First-principles data

Compound & Symmetry & Theory & Result \\
\hline
orthorhombic CaPdPtY & Amm2 & r2SCAN meta-GGA & number of electrons in occupied 4d states per Y atom 1.9; DOS-weighted average of E − E$_F$ over occupied Y 4d states -2.67 eV; number of electrons in occupied 4d states per Pd atom 9.5; DOS-weighted average of E − E$_F$ over occupied Pd 4d states -3.08 eV; number of electrons in occupied 5d states per Pt atom 9.2; DOS-weighted average of E − E$_F$ over occupied Pt 5d states -3.30 eV \\
monoclinic GaLi$_4$O$_6$Pt & C2 & r2SCAN meta-GGA & nearest-neighbour Pt–O distance 1.98 Å; nearest-neighbour Ga–O distance 1.99 Å; nearest-neighbour Li–O distance 2.06 Å \\
monoclinic LaScGeO$_{5}$ & C2/c & r2SCAN meta-GGA & r2SCAN-calculated gap in the absence of spin-orbit effects 4.56 eV \\
monoclinic La$_4$SiTe$_3$ & P2/c & r2SCAN+rVV10 & DOS-weighted average of E − E$_F$ over occupied Te 5s states -11.99 eV; number of electrons in occupied 5p states per Te atom 4.4; DOS-weighted average of E − E$_F$ over occupied Te 5p states -3.72 eV \\
orthorhombic Sc$_2$Zn$_3$Zr$_3$ & Immm & r2SCAN meta-GGA & Re(ε) at 633 nm 4.5; imaginary dielectric function ε$_2$(633 nm) 24 \\
monoclinic Ag$_2$Ga$_8$Rh & C2/m & r2SCAN meta-GGA & mean Bader atomic volume of rhodium 19.5 Å³; mean Bader atomic volume of silver 19.6 Å³; mean Bader atomic volume of gallium 16.8 Å³ \\
monoclinic Cd$_3$Cl$_2$O$_2$ & P2$_1$/c & r2SCAN meta-GGA & B/G ratio 3.31; speed of sound (longitudinal) 4.31 km s⁻¹; transverse speed of sound 2.00 km s⁻¹; average elastic wave velocity v$_m$ 2.25 km s⁻¹; Debye temperature 254 K; minimum lattice thermal conductivity 0.66 W/m-K \\
Hf6Al2N & Fm-3m & r2SCAN meta-GGA & elastic stiffness constant C$_{11}$ 168 GPa; elastic stiffness constant C$_{12}$ 122 GPa; elastic stiffness constant C$_{44}$ 81.4 GPa \\
monoclinic Br$_4$Cs$_2$F$_2$Ti & C2/m & r2SCAN+rVV10 & hole effective mass along the b axis 1.0 m_0; hole mass 7° off the a-axis 4.0 m_0; hole effective mass at 7° from the normal to the ab plane 13 m_0 \\
Na2PbCl6 & R-3 & r2SCAN+rVV10 & in-plane (ab) hole effective mass 7.3 m_0; m$_h$* along c 1.2 m_0 \\
SrHfTe3 & C2/m & r2SCAN meta-GGA & r2SCAN-calculated gap in the absence of spin-orbit effects 1.01 eV \\
monoclinic Br$_2$F$_{10}$Si & P2$_1$/c & r2SCAN+rVV10 & hole eff. mass (15° from bc-plane normal) 10 m_0; hole effective mass at 15° from the c axis 17 m_0 \\
cubic Br$_6$KTa & F-43m & r2SCAN+rVV10 & average partial charge on potassium by Bader partitioning 0.89 e; average partial charge on tantalum by Bader partitioning 2.33 e; average partial charge on bromine by Bader partitioning -0.54 e \\
rhombohedral CsH$_2$PdRb & R3m & r2SCAN+rVV10 & in-plane (ab) hole effective mass 2.8 m_0; m$_h$* along c 16 m_0 \\
Ba3TaP4 & Pnma & r2SCAN+rVV10 & mass density 5.16 g/cm^3 \\
monoclinic Ba$_3$O$_9$Pa$_2$Sr & C2 & HSE06 hybrid DFT & calculated direct gap E$_g$^dir 5.28 eV; calculated band gap including spin-orbit coupling 4.83 eV; calculated smallest same-k valence-to-conduction gap with SOC 4.92 eV \\